We ran PBE on fcc Cr (remark: doubtful: the cell is unstable against strain in DFT) and found that its C11 is 28.17 GPa, its C12 is 347.1 GPa and its C44 is -81.40 GPa.
When VSi2C2Sn (P3m1, #156) is calculated with PET-OMat-S (machine-learned potential), the C11 is 272.2 GPa, the C12 is 98.41 GPa, the C13 is 44.02 GPa, the C33 is 373.3 GPa and the C44 is -131.2 GPa.
When ScBN2 (P3m1, #156) is calculated with PET-OMAD-S (machine-learned potential) (remark: doubtful: the cell is unstable against strain in DFT), the C11 is -777.4 GPa, the C12 is 1078 GPa, the C13 is 147.1 GPa, the C33 is 365.3 GPa and the C44 is -419.2 GPa.
When Bi2O2S (I4/mmm) is calculated with CHGNet 0.3.0 (machine-learned potential), the C11 is 144.7 GPa, the C12 is 109.3 GPa, the C13 is 68.33 GPa, the C33 is 113.5 GPa and the C44 is -27.22 GPa.
When Sr2MnCoO6 (P4/mmm, #123) is calculated with SevenNet-l3i5 (machine-learned potential), the C11 is 218.4 GPa, the C12 is 74.62 GPa, the C13 is 94.50 GPa, the C33 is 194.5 GPa and the C44 is 71.66 GPa.
When HfSiO4 (I-4) (on the lattice of GeSiO4) is calculated with PBE, the C11 is 40.34 GPa, the C12 is 11.39 GPa, the C13 is 21.90 GPa, the C33 is 27.11 GPa and the C44 is -2.80 GPa.
We ran PBE on Ti (Im-3m, #229) (remark: doubtful: the cell is unstable against strain in DFT) and found that its C11 is 91.69 GPa, its C12 is 115.9 GPa and its C44 is 40.41 GPa.
When SrSnO2 (P4mm, #99) is calculated with r2SCAN (remark: doubtful: it relaxed to a cell whose proportions differ from the given one's by over 8%), the C11 is 85.54 GPa, the C12 is 89.97 GPa, the C13 is 33.35 GPa, the C33 is 24.41 GPa and the C44 is 23.95 GPa.